Simulation summary

According to dielectric-dependent PBE0, the 1L MoS<sub>2</sub>/amorphous La<sub>0.6</sub>Al<sub>0.4</sub>O<sub>1.5</sub> interface (remark: a learned potential made the glass; this method failed its lab check) has a theoretical insulator gap of 5.968 eV.
According to dielectric-dependent PBE0, the 4H-SiC/amorphous La<sub>0.8</sub>Zr<sub>0.2</sub>O<sub>1.6</sub> interface (remark: a learned potential made the glass) has a theoretical insulator gap of 5.475 eV.